Computed values

Formula	Symmetry	System	Functional	Remark	Result
TiWCo3Al3	No. 115	nickel incorporated on the cobalt sublattice (next to 4 Al, 4 Co and 4 W), 1/12 substitution	PBEsol+DMFT	-	largest long-lived d-shell local moment in the paramagnetic state 0.412 μ_B; maximum short-time (τ = 0) d-shell moment 1.651 μ_B
Heusler MnRu2Ga	No. 225	-	DFT-r2SCAN	not the ground state	magnetic moment 0.55 μB/atom
LuTeH	P-6m2	(11-20) surface, 5.8 Å film	HISS	-	E_vac − E_VBM 5.15 eV
celestine (SrSO4)	Pnma	(001) surface, 6.9 Å film	DFT-PBEsol	-	E_vac − E_VBM 7.23 eV
Hf2VSe3Te3	No. 8	two-dimensional crystal, 2-layer	vdW-DF-cx	-	D(E) averaged from about 0.2 eV below to about 0.2 eV above EF 0.513 states/eV per atom; spin polarisation near the Fermi level 75.81 %; largest on-site spin moment 1.544 μ_B
Rh3Ni	Pm-3m	(111) surface, 10.7 Å film	DFT (LDA)	-	magnetic moment 0.39 μB/atom
(100) zircon lutetium orthovanadate surface	-	slab thickness = 3.5 Å	DFT-HSE06	-	surface energy 0.67 J/m2
LaOs2B2	Fddd	Ga substituting for B, 1 in 12	HSE12s	-	D(E) averaged from about 0.4 eV below to about 0.4 eV above EF 0.323 states/eV per atom
KNaZnSe2	-	thin film exposing the (001) face, around 8 Å in thickness, indices relative to the ordered structure's axes	DFT-PBEsol	-	electron affinity 2.71 eV
La2IrIn8	Cmmm	Sr substituting for La, 1 in 6	DFT-HSE06	doubtful: it includes the strain energy of another functional's geometry	substitution energy E_sub 1.08 eV
YbCuSb2	-	thin film exposing the (100) face, approx. thickness 13 Å, Lu instead of the outermost Yb	MS-B86bl	-	D(E) averaged from about 0.2 eV below to about 0.2 eV above EF 0.430 states/eV per atom
Mg2RhAu4	I4/mmm	neutral Rh-on-Au antisite, 28-atom cell, from the pure elements	DFT-r2SCAN	-	formation energy E_f 0.90 eV
(100) Fr2MoOCl5 surface	No. 107	slab thickness = 14.5 Å	BEEF-vdW	-	magnetic moment 0.11 μB/atom
(101) hafnium diantimonide surface	No. 140	slab thickness = 9.0 Å	r²SCAN+SOC	-	D(E) averaged from about 0.2 eV below to about 0.2 eV above EF 0.369 states/eV per atom
(010) InAlBP3 surface	No. 44	slab thickness = 9.2 Å	DFT-PBEsol	-	vacuum work function 4.86 eV
Ru3GeSi2	No. 123	neutral ruthenium vacancy (14-fold site), 24-site supercell	DFT-r2SCAN	-	D(E) averaged from about 0.4 eV below to about 0.4 eV above EF 0.259 states/eV per atom